LDA run on ordered Ba0.5Ca0.5AgZn [P-3m1] (remark: doubtful: it includes the strain energy of another functional's geometry) finished: formation energy = -0.25 eV per atom
r2SCAN run on Rb3AuI2 [I4/mmm] finished: formation energy = -1.31 eV per atom
HSE06 run on Rb2Cu2HfTe4 [C2/m] finished: formation energy = -0.87 eV per atom
PBEsol run on Sr2YS3 [P-3m1] finished: formation energy = -2.17 eV per atom
HSE06 run on CuB2C8N8, 2D form finished: formation energy = 0.33 eV per atom
HSE06 run on Ag4Al3 [Cm] (remark: doubtful: it includes the strain energy of another functional's geometry) finished: formation energy = -0.04 eV per atom
revTPSS run on TaTiPtAl3 [P6_3mc] finished: formation energy = -0.63 eV per atom
TM run on SbP3S6 [Pmc21] (remark: doubtful: it includes the strain energy of another functional's geometry) finished: formation energy = -0.14 eV per atom
r²SCAN+rVV10 run on Fe4Co5 [I4/mmm] finished: formation energy = -0.16 eV per atom
HSE06 run on Co4Al5Si [C2/m] (remark: doubtful: it includes the strain energy of another functional's geometry) finished: formation energy = -0.28 eV per atom
LDA run on SrFeRhAs2 [I-4m2] (remark: doubtful: it includes the strain energy of another functional's geometry) finished: formation energy = -0.68 eV per atom
PBEsol run on Ti4CrN5 [I4/mmm] (remark: not the ground state) finished: formation energy = -1.65 eV per atom
MACE-MPA-0+D3(BJ) (machine-learned potential) run on BSe [R3m] (remark: doubtful: it relaxed to a cell whose proportions differ from the given one's by over 8%) finished: formation energy = -0.17 eV per atom
SevenNet-l3i5 (machine-learned potential) run on Fe12ZnInGe2 [I4/mmm] finished: formation energy = -0.06 eV per atom
r2SCAN run on Ti6BP2 [P-62m] finished: formation energy = -1.03 eV per atom
mBEEF run on IrInO4 [P2_1/c] finished: formation energy = -1.15 eV per atom